monoclinic Te4O4Se3S (space group Cm) was studied in SCAN0 (remark: doubtful: it includes the strain energy of another functional's geometry), where its energy of mixing ΔE_mix (reference states: TeOSe and TeOS, both in space group P21/m) equals 0.721 meV per atom.